Simulation summary

Al replacing W at the (103)[010] STGB in C11b WSi<sub>2</sub>, solute at its minimum-energy site, area per solute 1.00 nm² by r2SCAN -> d<sub>min</sub>(Al-Si) at the Al solute 2.63 angstrom, d<sub>min</sub>(Al-W) at the Al solute 3.14 angstrom, Bader charge of the Al solute 2.05 e, site volume of the Al solute from Voronoi tessellation 14.2 Å3